Calculated properties

* monoclinic Cs3 O4 Rb1 Rh1 (#8), +1.8% shear strain between [010] and [100]: PBEsol maximum local spin moment 1.525 μ_B, strain energy 0.246 meV atom⁻¹, shear component of the stress tensor 0.196 GPa
* trigonal Ba2 Mn1 O3 (#164), at 4 GPa: r2SCAN maximum local spin moment 4.524 μ_B
* rhombohedral Na1 O2 Tb1 (#166): HLE17 maximum local spin moment 5.600 μ_B
* tetragonal C2 Cr2 Hf3 N3 (#107): M06-SX maximum local spin moment 3.296 μ_B
* cubic Cr1 F6 Sr1 (#225): r2SCAN+SOC maximum local spin moment 1.994 μ_B, highest atom-resolved orbital moment mL in absolute value 0.136 μ_B
* VSn3SSe7 (P3m1): HSE06+D3(BJ) maximum local spin moment 1.344 μ_B
* rhombohedral Ba3 Ni1 O4 (#167), +2% uniaxial strain along [0001], other dimensions held: HSE06 maximum local spin moment 1.486 μ_B
* trigonal Ca2 I6 Mn1 (#162): HSE06 maximum local spin moment 4.644 μ_B
* triclinic C14H12CoN2O10 (#2): mTASK maximum local spin moment 2.801 μ_B
* monoclinic Ag2 Ba1 F8 Ir1 (#10): HSE06 maximum local spin moment 0.801 μ_B
* tetragonal Cl2 Cr1 F4 La1 (#139), +2% biaxial strain in the (001) plane: SOGGA11 maximum local spin moment 2.779 μ_B, magnetocrystalline anisotropy energy E_MCA (positive favors an easy axis) 0.002 meV atom⁻¹, MAE density (easy axis if positive) 0.016 MJ/m³, atomic orbital magnetic moment (most magnetic element) -0.047 μ_B
* CrRh2S4 (Fd-3m): LDA maximum local spin moment 2.135 μ_B
* tetragonal Br2 Cl2 Cr1 Rb2 (#139), spins alternating (110) planes: HSEsol maximum local spin moment 3.646 μ_B
* tetragonal Al1 Cr1 La2 O6 (#123), on the lattice of Ac2CrAlO6: AM05 maximum local spin moment 2.645 μ_B
* monoclinic Fe1 Mn1 S3 (#11): HSE06 maximum local spin moment 3.633 μ_B
* MnGe4S5 (I4), spins ferromagnetic: PBEsol maximum local spin moment 4.224 μ_B